- CsY(SeO3)2 (Pa-3): r2SCAN electronic permittivity 3.20, lowest optical vibration at Γ 47 cm⁻¹, highest vibration at Γ, with the longitudinal shift 869 cm⁻¹
- pyrite-type MgSe2 (Pa-3): r2SCAN electronic permittivity 6.50
- IrBiAs (P21/c): r2SCAN electronic permittivity 29.42, lowest optical vibration at Γ 70 cm⁻¹, top vibration frequency 283 cm⁻¹
- Li2Mg2TeO6 (C2/m): r2SCAN electronic permittivity 3.01, lowest optical vibration 133 cm⁻¹, highest vibration at Γ, with the longitudinal shift 752 cm⁻¹, frequency of Li in step with its own copies 314 cm⁻¹
- NaBeP (P4/nmm): r2SCAN electronic permittivity 6.66, lowest optical vibration at Γ 161 cm⁻¹, highest vibration at Γ, with the longitudinal shift 607 cm⁻¹, polar coupling factor 1/ε∞ − 1/ε0 0.0661
- GeB2O5 (P3221): r2SCAN electronic permittivity 2.57, lowest optical vibration at Γ 62 cm⁻¹, highest vibration at Γ, with the longitudinal shift 1482 cm⁻¹
- Na3CaW4O7N5 (P1): r2SCAN electronic permittivity 6.86, lowest optical vibration at Γ 67 cm⁻¹, highest vibration at Γ, with the longitudinal shift 1084 cm⁻¹, total width of the hyperbolic ranges 659 cm⁻¹, lowest polar vibration 67 cm⁻¹
- FeOCl-type scandium oxychloride: HSE06 electronic permittivity 2.92, lowest optical vibration at Γ 64 cm⁻¹, highest vibration at Γ, with the longitudinal shift 654 cm⁻¹
- KAsP2S6 (P21): r2SCAN electronic permittivity 5.34
- CaB3O5F (P21): r2SCAN electronic permittivity 2.49, lowest optical vibration at Γ 52 cm⁻¹, highest vibration at Γ, with the longitudinal shift 1572 cm⁻¹
- Tl2TiS3 (P21/m): r2SCAN electronic permittivity 10.99, lowest optical vibration at Γ -21 cm⁻¹, highest vibration at Γ, with the longitudinal shift 371 cm⁻¹
- calcium monofluorophosphate (P21/m): r2SCAN electronic permittivity 2.46, lowest optical vibration at Γ 73 cm⁻¹, highest vibration at Γ, with the longitudinal shift 1276 cm⁻¹